Computed values

BiScS₃ (space group Pnma) by rev-vdW-DF2 -> magnetic moment 0.0 μ_B/atom
potassium tetracyanothallate(III) (KTl(CN)₄) (space group I4₁/a) by r2SCAN -> magnetic moment 0.0 μ_B/atom
Ag₈Zn₂Ga (space group C2/m) by r2SCAN -> magnetic moment 0.0 μ_B/atom
(C5H5NBr)(BF4) (space group C2/c) by r2SCAN -> magnetic moment 0.0 μ_B/atom
Er₂Si₄CN₆ (space group P2₁/c) by r2SCAN (remark: 4f moments left out) -> magnetic moment 0.0 μ_B/atom
Sc₃Te₂Se₂ (space group C2/m) by r2SCAN -> magnetic moment 0.0 μ_B/atom
Li3SbO4 (space group P2/c) by r²SCANh -> magnetic moment 0.0 μ_B/atom
KNaGeO₃ (space group Pna2₁) by r2SCAN -> magnetic moment 0.0 μ_B/atom
B₂AsP (space group I-42d) by r²SCAN+rVV10 -> magnetic moment 0.0 μ_B/atom
cubic barium tin oxide (space group Pm-3m) by r2SCAN -> magnetic moment 0.0 μ_B/atom
Y2Ni4AlSi3 (space group P-4m2) by PBEsol -> magnetic moment 0.0 μ_B/atom
Sr₂CuGeSi₂ (space group Fmmm) by r²SCAN+rVV10 -> magnetic moment 0.0 μ_B/atom
Mg₂Cu₃Be (space group P6₃/mmc) by r2SCAN -> magnetic moment 0.0 μ_B/atom
Hf₃TiSn₄O₁₂ (space group Pm) by r²SCANh -> magnetic moment 0.0 μ_B/atom
Tm₄S₃ (space group R-3m) by r²SCAN+rVV10 (remark: 4f moments left out) -> magnetic moment 0.0 μ_B/atom
Zn2Te3O8 (space group C2/c) by r²SCANh -> magnetic moment 0.0 μ_B/atom
Sr₅Bi₂O₂ (space group C2/m) by HSE06 -> magnetic moment 0.0 μ_B/atom
Ca₄In₂N (space group I4₁/amd) by r2SCAN -> magnetic moment 0.0 μ_B/atom
Sr₅Cr₅O₁₄ (space group Cm) by r²SCAN+U -> magnetic moment 0.0 μ_B/atom
KAg4In8 (space group I4/mmm) by r2SCAN -> magnetic moment 0.0 μ_B/atom
Ca₂Rh₂Al (space group C2/c) by r2SCAN -> magnetic moment 0.0 μ_B/atom
Mg₂BiN (space group Pnma) by HSE06 -> magnetic moment 0.0 μ_B/atom
Pd3S4 (space group Fd-3m) by r2SCAN -> magnetic moment 0.0 μ_B/atom
Cs3Tl(SO4)2 (space group P-3m1) by r2SCAN -> magnetic moment 0.0 μ_B/atom
TiPtGa (space group P63/mmc) by r2SCAN -> magnetic moment 0.0 μ_B/atom
HfIn₄C₄ (space group P-3m1) by PBEsol -> magnetic moment 0.0 μ_B/atom
wurtzite beryllium telluride (space group P6₃mc) by HSE06 -> magnetic moment 0.0 μ_B/atom
SrLaTa₂O₃N₃ (space group Cm) by HSE06 -> magnetic moment 0.0 μ_B/atom
MnPtSeO6 (space group P-31c) by r²SCAN+U -> magnetic moment 0.0 μ_B/atom
Hf4NbGe4 (space group Pnma) by r2SCAN -> magnetic moment 0.0 μ_B/atom
Ba₂Sn (space group Pnma) by r2SCAN -> magnetic moment 0.0 μ_B/atom
AuTl₂Sn₃ (space group Cm) by r2SCAN -> magnetic moment 0.0 μ_B/atom